Compound, Space group, System, Theory, Result
Cr2Cs3H3F6, Cm, -, r2SCAN+rVV10, volumetric mass density 4.14 g/cc; signed distance to the hull of all other phases (positive above) 53 meV/atom; energy of cohesion 3.80 eV/atom
MnCu3Sr4O9, Pm-3n, -, r²SCAN, volumetric mass density 5.61 g/cc; signed distance to the hull of all other phases (positive above) 46 meV/atom; energy of cohesion 4.91 eV/atom
Bi3O2Cl2F3, P-1, -, r2SCAN+rVV10, volumetric mass density 7.57 g/cc; signed distance to the hull of all other phases (positive above) 56 meV/atom; energy of cohesion 3.78 eV/atom
BiAuBa2, Fm-3m, NM calculation, r2SCAN+rVV10, volumetric mass density 7.97 g/cc; energy of cohesion 3.73 eV/atom